Calculated properties

compound; space group; case; experiment; theory; result
ZnOsCs2C6N6; Fm-3m; -; -; HSE06; "computed direct gap Eg,dir 5.816 eV; median ħω of optical transitions 10.25 eV"
Ruddlesden-Popper barium orthostannate; I4/mmm; (001) in-plane biaxial strain of +1.6%; -; PBEsol; computed direct gap Eg,dir 3.064 eV
PbNa2Br4; Cmmm; -; -; DD-RSH-CAM; computed direct gap Eg,dir 5.464 eV
chalcopyrite ZnSiSb2; -; -; -; TASK; computed direct gap Eg,dir 1.421 eV
stannite Cu2CdSnS4; I-42m; -; band gap 1.38 eV (tetragonal); PBE0; computed direct gap Eg,dir 1.866 eV
In2Si2S3O3; P1; under uniaxial strain of +2% in the [001] direction; -; r²SCAN; computed direct gap Eg,dir 2.212 eV
magnesium sulfide (MgS); P6_3/mmc; lattice fixed to that of MgSe; -; r2SCAN0; computed direct gap Eg,dir 4.708 eV
HfZrS2Se2; Cm; +1% uniaxial strain along [010]; -; HSE06+D3; "computed direct gap Eg,dir 1.415 eV; elastic strain energy 0.859 meV/atom; σ_uniaxial (tensile > 0) 1.205 GPa"